Within r2SCAN+rVV10, (benzene)(1,3-cyclohexadiene)ruthenium adsorbed on bare Cu2O(111) (coverage 0.81 per nm², intact) (remark: partly dissociated, with a bond stretched by over 18%; the surface is metastable, as it has a lower form) is found to have an adsorbate contribution to the deformation energy of 3.30 eV and an E_int between the deformed adsorbate and surface of -6.28 eV.